DFT results

PBEsol predicts that ScZr3Ru4 (space group R-3m) has a D(E) averaged from about 0.2 eV below to about 0.2 eV above EF of 0.304 states/eV per atom, a Hill-averaged shear modulus GH of 88.00 GPa, an E_Hill of 228.7 GPa, a stiffness matrix element C11 of 301.1 GPa, a stiffness matrix element C12 of 126.1 GPa and a stiffness matrix element C13 of 142.9 GPa.
OFR2 predicts that LaNiRhSn₂ (space group No. 129) has a D(E) averaged from about 0.2 eV below to about 0.2 eV above EF of 0.523 states/eV per atom.
PBEsol gives the (110) face of Ag₄Pd₅Zn (space group No. 123) (4.0 Å slab) a D(E) averaged from about 0.2 eV below to about 0.2 eV above EF of 0.607 states/eV per atom.
HSE06 predicts that the (112̄0) face of InPY₂ (space group No. 166) (7.7 Å slab) has a D(E) averaged from about 0.2 eV below to about 0.2 eV above EF of 0.452 states/eV per atom.
HSE06 gives the (101̄0) face of AlNiSc (space group No. 189) (17.7 Å slab) a D(E) averaged from about 0.2 eV below to about 0.2 eV above EF of 0.563 states/eV per atom.
r2SCAN-L predicts that Fe₄Mn (space group No. 139) has a D(E) averaged from about 0.2 eV below to about 0.2 eV above EF of 0.760 states/eV per atom, a degree of spin polarisation around EF of 38.45 % and a maximum atom-resolved spin moment of 2.440 μ_B.
PBEsol predicts that the (110) face of AlLa₃Zn₂ (space group No. 123) (7.8 Å slab) (remark: doubtful) has a D(E) averaged from about 0.2 eV below to about 0.2 eV above EF of 0.864 states/eV per atom.
HSE06 predicts that the (112̄0) face of Co₂NiPd (space group No. 187) (5.1 Å slab) (remark: doubtful: the cells may be in different spin or electronic states, so their differences needn't come from the stated change) has a D(E) averaged from about 0.2 eV below to about 0.2 eV above EF of 0.167 states/eV per atom, a degree of spin polarisation around EF of 68.24 % and a maximum atom-resolved spin moment of 2.267 μ_B.
LDA predicts that TiV₃ (space group No. 129) has a D(E) averaged from about 0.2 eV below to about 0.2 eV above EF of 1.773 states/eV per atom.
WC predicts that Au3AgZn4 (space group R-3m) has a D(E) averaged from about 0.2 eV below to about 0.2 eV above EF of 0.237 states/eV per atom.
r2SCAN gives the (100) face of Al₅Co₂Ta (space group No. 139) (7.8 Å slab) a D(E) averaged from about 0.2 eV below to about 0.2 eV above EF of 0.738 states/eV per atom.
r2SCAN gives La₂MgN₂ (space group No. 139) a D(E) averaged from about 0.2 eV below to about 0.2 eV above EF of 0.340 states/eV per atom.
r2SCAN+SOC predicts that the (001) face of NbPt₃Rh (space group No. 63) (5.8 Å slab) has a D(E) averaged from about 0.2 eV below to about 0.2 eV above EF of 0.890 states/eV per atom.
PBEsol predicts that the (110) face of quaternary Heusler CoCrFeGe (8.0 Å slab) (remark: doubtful) has a D(E) averaged from about 0.2 eV below to about 0.2 eV above EF of 1.046 states/eV per atom, a degree of spin polarisation around EF of 57.65 % and a maximum atom-resolved spin moment of 2.365 μ_B.
r2SCAN gives As₂IrSc₆ (space group No. 189) a D(E) averaged from about 0.2 eV below to about 0.2 eV above EF of 1.169 states/eV per atom.
HSE06 gives the (101̄0) face of CoRuTa (space group No. 194) (3.6 Å slab) a D(E) averaged from about 0.2 eV below to about 0.2 eV above EF of 0.604 states/eV per atom.
WC gives ruthenium monoboride (RuB) (space group No. 109) a D(E) averaged from about 0.2 eV below to about 0.2 eV above EF of 0.658 states/eV per atom and a mean Fermi velocity ⟨vF⟩ of 3.063 10⁵ m/s.
vdW-DF3-opt1 predicts that the (110) face of GaNiV (space group No. 107) (7.5 Å slab) has a D(E) averaged from about 0.2 eV below to about 0.2 eV above EF of 0.969 states/eV per atom.
r2SCAN gives the (112̄0) face of Ag₂Al₄Ga (space group No. 166) (7.5 Å slab) (remark: doubtful) a D(E) averaged from about 0.2 eV below to about 0.2 eV above EF of 0.298 states/eV per atom.
r2SCAN gives the (112̄0) face of Al₃Pt₄Sc (space group No. 166) (6.4 Å slab) a D(E) averaged from about 0.2 eV below to about 0.2 eV above EF of 0.429 states/eV per atom.
r2SCAN+D3(BJ) gives a two-dimensional (2D) nanosheet of AsHf₂SiTe₂ (space group No. 115) (thickness of 2 layers) a D(E) averaged from about 0.2 eV below to about 0.2 eV above EF of 0.206 states/eV per atom.
r2SCAN gives the (010) face of AgAl₅Co₂Cu₂ (space group No. 8) (6.0 Å slab) a D(E) averaged from about 0.2 eV below to about 0.2 eV above EF of 0.500 states/eV per atom.
r2SCAN predicts that the (100) face of GePt₂Sn (space group No. 59) (11.9 Å slab) (remark: doubtful) has a D(E) averaged from about 0.2 eV below to about 0.2 eV above EF of 0.335 states/eV per atom.
r2SCAN gives the (10-10) surface of FeCo3Ni8 (space group P-31m) (11.0 Å film) a D(E) averaged from about 0.2 eV below to about 0.2 eV above EF of 0.985 states/eV per atom, a degree of spin polarisation around EF of -65.10 % and a maximum atom-resolved spin moment of 3.055 μ_B.
r2SCAN+rVV10 gives the (0001) face of NbNi₃ (space group No. 194) (6.4 Å slab) a D(E) averaged from about 0.2 eV below to about 0.2 eV above EF of 0.729 states/eV per atom.
HSE06 gives the (101) face of MoNTa (space group No. 129) (11.4 Å slab) (remark: doubtful) a D(E) averaged from about 0.2 eV below to about 0.2 eV above EF of 0.368 states/eV per atom.
PBEsol gives the (010) face of As₃CuGe₂ (space group No. 44) (17.7 Å slab) a D(E) averaged from about 0.2 eV below to about 0.2 eV above EF of 0.174 states/eV per atom.
optB86b-vdW predicts that Al₄Ni₂PtRu (space group No. 99) has a D(E) averaged from about 0.2 eV below to about 0.2 eV above EF of 0.414 states/eV per atom.
HISS gives the (100) face of Cu₂Sr₂Zn (space group No. 71) (4.2 Å slab) (remark: doubtful) a D(E) averaged from about 0.2 eV below to about 0.2 eV above EF of 0.416 states/eV per atom.
BLYP predicts that the (112̄0) face of PPdSr (space group No. 194) (6.1 Å slab) has a D(E) averaged from about 0.2 eV below to about 0.2 eV above EF of 0.985 states/eV per atom.
LDA gives a (100) film of AgCu7 (about 7 Å thick) a D(E) averaged from about 0.2 eV below to about 0.2 eV above EF of 0.317 states/eV per atom.
r2SCAN+SOC predicts that the (0001) surface of ZrTi2Ni9 (space group R-3m) (18.7 Å film) has a D(E) averaged from about 0.2 eV below to about 0.2 eV above EF of 0.361 states/eV per atom.